Calculated properties

Formula & Space group & Case & Functional & Calculated energy separation between the highest filled and lowest empty states [eV] \\
\hline
In$_{2}$Ga$_{2}$AlAs$_{5}$ & Cm & substitutional Pb impurity at the In site (Pb$_\text{In}$) (site 1 of 2), substitution level 1/6 & PBEsol & 0.000 \\
CdHg$_{5}$S$_{5}$Se & P3m1 & - & PBEsol & 0.000 \\